Computed values

When a free-standing (111) film of 8 cation layers cut from polar orthorhombic (Pca21) ZrO2 (polar axis c, with 4 H2O taken up on each face and 1 × (H⁺ taken off on the positive face and H⁺ added on the negative face) per 46 Å² cell) is calculated with r2SCAN+rVV10 (remark: not checked against measurements), the mean bond length of OH bound to 2 cations (at the polarization's negative face) is 2.22 Å, the mean Bader charge of OH bound to 2 cations (at the polarization's negative face) is -0.71 e, the mean Bader charge of H2O bound to no cations (at the polarization's negative face) is -0.01 e, the mean bond length of H2O bound to 1 cation (at the polarization's negative face) is 2.36 Å and the mean Bader charge of H2O bound to 1 cation (at the polarization's negative face) is 0.00 e.
When an isolated slab with 2 metal-atom layers built from bulk ferroelectric Pca21 HfO2 in the (111) orientation (c as the polar axis, uptake of 4 H2O per surface in a 45 Å² cell) is calculated with r2SCAN+rVV10 (remark: not checked against measurements), the mean bond length of OH bound to 2 cations (at the polarization's positive face) is 2.18 Å, the mean Bader charge of OH bound to 2 cations (at the polarization's positive face) is -0.70 e, the mean bond length of OH bound to 3 cations (at the polarization's positive face) is 2.29 Å, the mean Bader charge of OH bound to 3 cations (at the polarization's positive face) is -0.70 e, the mean bond length of H2O bound to 1 cation (at the polarization's positive face) is 2.38 Å and the mean Bader charge of H2O bound to 1 cation (at the polarization's positive face) is -0.01 e.
When a free-standing (001) film of 6 cation layers cut from polar orthorhombic (Pca21) Hf0.5Zr0.5O2 (polar axis c, Hf and Zr in alternate planes, 1×2 cell, with 1 × (OH⁻ added on the positive face and H⁺ added on the negative face) per 53 Å² cell) is calculated with r2SCAN+rVV10 (remark: not checked against measurements), the mean bond length of OH bound to 2 cations (at the polarization's positive face) is 2.16 Å and the mean Bader charge of OH bound to 2 cations (at the polarization's positive face) is -0.66 e.